formula, case, theory, remark, result
SiI4 on clean TiN(100), "not dissociated, surface concentration 0.86E14 cm-2", rev-vdW-DF2, "partly dissociated, with a bond stretched by over 18%; at best metastable, as a reacted form is lower in r2SCAN+rVV10", shortest bond from adsorbate I to surface Ti 2.86 Å
SiI4/anatase TiO2(101) adsorption system with a bare substrate, "not dissociated, surface concentration 0.86E14 cm-2", r2SCAN+rVV10, "at best metastable, as a reacted form is lower in r2SCAN+rVV10", shortest bond from adsorbate I to surface Ti 2.83 Å; shortest bond from adsorbate Si to surface O 1.70 Å; largest change in I-Si bond length on adsorption 0.238 Å
SiHI3 adsorbed on Si-terminated C54-TiSi2(111), -, rev-vdW-DF2, "some starts fell apart, so it may be short-lived", shortest bond from adsorbate I to surface Ti 3.15 Å; longest I-Si bond length within the adsorbate 2.52 Å; Si-H bond length within the adsorbate 1.49 Å
SiCl3I adsorbed on the Si-terminated TiSi(210) surface (b < c < a), -, rev-vdW-DF2, -, shortest bond from adsorbate I to surface Ti 2.89 Å; longest Cl-Si bond length within the adsorbate 2.05 Å; Si-I bond length within the adsorbate 2.52 Å